First-principles data

Ga2Al2GeO8 in #12, N_O (next to 1 Ga and 2 Ge), 1 in 16 / DFT-r2SCAN / total spin moment per cell: 1 μ_B / max. atomic spin moment m_s: 0.643 μ_B
ordered Si0.25Ge0.75O2 in #5, In_Si, 1 in 4 / DFT-PBEsol / total spin moment per cell: 1 μ_B / max. atomic spin moment m_s: 0.175 μ_B